Crystal, Symmetry, Functional, Density [g/cm³], Mean distance to the nearest neighbour [Å], Lattice constant a [Å], Mean distance from the Ti site to its 8 nearest neighbours [Å]
AgCu2Ti, F-43m, DFT-PBE, 8.030, 2.668, 6.162, 2.668